DFT results

| crystal | symmetry | theory | time between a hot electron's emissions of polar phonons [fs] | cooling rate of a hot electron by polar phonons [eV/ps] | mass of a hot electron [mₑ] | time between a hot hole's emissions of polar phonons [fs] | cooling rate of a hot hole by polar phonons [eV/ps] | mass of a hot hole [mₑ] |
|---|---|---|---|---|---|---|---|---|
| Zn$_{2}$GaSbN$_{4}$ | Pc | r²SCAN | 17.9 | 4.234 | 0.153 | 6.5 | 11.582 | 1.555 |